First-principles data

- (010) Ga₃In₂P₂Sb₃ surface (space group Cm), 4.2 Å thick film: PET-OMat-S+D3(BJ) (machine-learned potential) surface energy 0.56 J/m²
- La₃O₃S (space group R3̄): optPBE-vdW (remark: doubtful: it includes the strain energy of another functional's geometry) formation energy -3.29 eV per atom